Simulation summary

Calculations on In4 Mn1 in Im-3m, No. 229 with DFT (PBE) yield a density of states N(E) averaged over approximately EF ± 0.4 eV of 0.397 states/eV per atom and a maximum local spin moment of 2.314 Bohr magnetons.
With r2SCAN meta-GGA, we obtain for Ag2 Cl1 F1 in P4/mmm, No. 123 an electron band mass of 0.35 m_0.